Crystal	Space group	Functional	Remark	Result
CeNi2P2	No. 139	DFT-r2SCAN	-	per-atom electron population of the occupied Ce(5d) states 2.5; per-atom electron population of the occupied Ce(4f) states 1.1; Ce 4f-band center vs. E_F (occupied states) -0.58 eV; per-atom electron population of the occupied Ni(3d) states 8.9; Ni 3d-band center vs. E_F (occupied states) -2.38 eV; per-atom electron population of the occupied P(3p) states 3.6
BaUZrO6	No. 163	DFT-r2SCAN	-	mean Bader basin volume V_Bader of Ba 26.4 Å^3; mean Bader basin volume V_Bader of U 14.6 Å^3; mean Bader basin volume V_Bader of Zr 10.4 Å^3; mean Bader basin volume V_Bader of O 17.4 Å^3
TlCuMnTeSe2	No. 11	DFT-r2SCAN	-	Se 4p-band center vs. E_F (occupied states) -3.21 eV
Na2In2GeSe6	Cc	r2SCAN+rVV10	-	pressure derivative of the band gap -69.7 meV/GPa; calculated volume deformation potential of the band gap a_V 1.48 eV; calculated volume deformation potential of the minimum direct band gap 1.39 eV; bulk modulus 21.2 GPa
ferrous molybdate	No. 14	r2SCAN+U	-	volume per atom 13.5 Å³ per atom
Y3Te4	No. 139	r2SCAN+rVV10	-	plasma frequency ω_p 3.30 eV; Fermi velocity v_F (rms) 6.87 ×10⁵ m/s; interconnect figure of merit ρλ 31.3 ×10⁻¹⁶ Ω m²; lowest free-carrier plasma energy 2.93 eV; maximum plasma energy ħω_p 3.48 eV; figure of merit ρλ along the optimal transport axis 29.2 ×10⁻¹⁶ Ω m²
C2H2Cl2Cu2N3	Pnna	r2SCAN+rVV10	-	conduction-band density-of-states effective mass 4.0 m_e; electron effective density of states (Nc) at room temperature 2e+20 cm⁻³; CB1–CB2 separation within the CBM spin channel 0.00 eV; E_CBM(opposite spin) − E_CBM 3.08 eV; m_h* 3.5 m_e; hole density-of-states effective mass 3.5 m_e
Sr3Pt4Ga7	C2/m	DFT-r2SCAN	-	density of states at the Fermi energy 0.34 per eV per atom
V2Fe3Zn2	Cmmm	DFT-r2SCAN	-	D_calc 7.18 g/cm^3
SrPt4In6	No. 121	DFT-r2SCAN	-	shear modulus μ 47.4 GPa; Young modulus 123 GPa; Poisson ratio 0.30; D_calc 10.4 g/cm^3; bulk modulus 101 GPa; universal anisotropy 0.19
NaAgZnF4	No. 74	r2SCAN shifted to the HSE06 gap	-	direct-transition absorption onset at α = 1 × 10⁴ cm⁻¹ 4.23 eV; calculated absorption edge offset above E_g 0.45 eV; direct-transition absorption onset at α = 10 × 10⁴ cm⁻¹ 6.67 eV; α_direct at λ = 589 nm 0.00 per μm; η_max of an ideal 0.5 μm thick solar cell (direct transitions only) 0.0 %
Sc2PdSi3	No. 69	DFT-r2SCAN	-	CIE L* 77; CIELAB red-green coordinate a* -2; colour coordinate b* 4; CIELAB chroma C* 4
Sc2HfGa9	No. 123	DFT-r2SCAN	-	real part of the relative permittivity at 633 nm -4.4; imaginary permittivity ε″ at 633 nm 31
SrMgSn6	No. 38	DFT-r2SCAN	-	per-atom electron population of the occupied Sn(5s) states 1.6; Sn 5s-band center vs. E_F (occupied states) -6.89 eV; per-atom electron population of the occupied Sn(5p) states 2.7; Sn 5p-band center vs. E_F (occupied states) -2.79 eV
Ag2PbMnF8	No. 10	r2SCAN+U	-	conduction-band density-of-states effective mass 6.0 m_e; electron effective density of states (Nc) at room temperature 3.7e+20 cm⁻³; CB1–CB2 separation within the CBM spin channel 0.20 eV; m_h* 9.7 m_e; hole density-of-states effective mass 12 m_e; effective density of states for holes at room temperature 1e+21 cm⁻³
Ca3BCNBr2	No. 62	DFT-HSE06	-	calculated bandgap energy 3.15 eV
C2H7GdO8S	No. 2	r2SCAN+rVV10	-	T_MF 0.74 K; asymptotic Curie temperature 0.73 K
SrMg2Sn4	No. 15	DFT-r2SCAN	-	plasma frequency ω_p 3.08 eV; Fermi velocity v_F (rms) 4.97 ×10⁵ m/s; interconnect figure of merit ρλ 28.3 ×10⁻¹⁶ Ω m²; lowest free-carrier plasma energy 2.50 eV; maximum plasma energy ħω_p 3.73 eV; figure of merit ρλ along the optimal transport axis 20.4 ×10⁻¹⁶ Ω m²
C17H12Cl2FeO	No. 2	r2SCAN+rVV10	-	mean Bader basin volume V_Bader of Fe 10.2 Å^3; mean Bader basin volume V_Bader of H 6.1 Å^3; mean Bader basin volume V_Bader of C 10.1 Å^3; mean Bader basin volume V_Bader of O 17.5 Å^3; mean Bader basin volume V_Bader of Cl 29.4 Å^3
AmScSb	No. 129	r2SCAN+rVV10	-	shortest Sc–Sb distance 3.00 Å; shortest Am–Sb distance 3.26 Å
LaMoB4	No. 55	DFT-HSE06	-	calculated lowest direct bandgap 0.57 eV; calculated band gap in the presence of spin-orbit coupling 0.47 eV
YV2Ge2	I4/mmm	DFT-r2SCAN	metallic, and in good metals electrons carry most of the heat	Wiedemann–Franz estimate of κ_e at room temperature 28 W/m-K; B/G ratio 1.78; longitudinal elastic wave velocity (v_l) 5.33 km s⁻¹; transverse speed of sound 3.02 km s⁻¹; Debye velocity 3.36 km s⁻¹; Debye temp. 385 K; minimum lattice thermal conductivity κ_min 0.94 W/m-K
ZrTiPdAg	No. 99	DFT-r2SCAN	-	bulk modulus B 125 GPa
ZnHfF6	No. 225	r2SCAN shifted to the HSE06 gap	-	direct-transition absorption onset at α = 10 × 10⁴ cm⁻¹ 9.40 eV; α_direct at λ = 589 nm 0.00 per μm; η_max of an ideal 0.5 μm thick solar cell (direct transitions only) 0.0 %